Computed values

With HSE06 hybrid DFT, we obtain for an iridium-for-gallium substitution in ordered Ga₀.₇₅Al₀.₂₅P (P4̄3m) (ordered alloy) a minimum Ir–P interatomic distance in charge state -1 of 2.32 angstrom, an iridium displacement from the lattice site in the -1 charge state of 0.01 angstrom, a minimum Ir–P interatomic distance in charge state -2 of 2.29 angstrom and an iridium displacement from the lattice site in the -2 charge state of 0.18 angstrom.